When BaAu2Ga2 (#139) (under uniaxial strain of +1.5% in the [001] direction) is calculated with hybrid DFT (HSE06) (remark: without LO-TO splitting), the highest zone-center phonon is 160 cm-1.
We ran r²SCAN+D3(BJ) on AsP5 (#8) (remark: without LO-TO splitting) and found that its highest zone-center phonon is 482 cm-1.
When Mn2RhGe (#123) is calculated with DFT (PBEsol) (remark: without LO-TO splitting), the highest zone-center phonon is 289 cm-1.
When CrB-type ZrSi is calculated with DFT (r2SCAN) (remark: without LO-TO splitting), the highest zone-center phonon is 399 cm-1.
When InGa2PAs2 (#44) is calculated with DFT (PBEsol) (remark: without LO-TO splitting), the highest zone-center phonon is 330 cm-1.
We ran DFT (r2SCAN) on PdPt5Fe2 (#139) (remark: not the ground state; without LO-TO splitting) and found that its highest zone-center phonon is 231 cm-1.
When Cs2Cd2SSe2 (#12) (biaxially strained by +2% in the (100) plane) is calculated with DFT (PBEsol) (remark: without LO-TO splitting), the highest zone-center phonon is 332 cm-1.
We ran DFT (r2SCAN) on Ga2Al3P3Bi2 (#44) (remark: without LO-TO splitting) and found that its highest zone-center phonon is 418 cm-1.
When Hf3ZrSn2 (#115) is calculated with PET-OMAD-S (machine-learned potential) (remark: without LO-TO splitting), the highest zone-center phonon is 218 cm-1.
We ran DFT (r2SCAN) on RbNaCdF6 (#149) (remark: without LO-TO splitting) and found that its highest zone-center phonon is 456 cm-1.
When α-rhombohedral B (pressurized to 7.5 GPa) is calculated with DFT (PBEsol) (remark: without LO-TO splitting), the highest zone-center phonon is 1224 cm-1.
When NaHg2AlS4 (#121) is calculated with DFT (PBEsol) (remark: without LO-TO splitting), the highest zone-center phonon is 437 cm-1.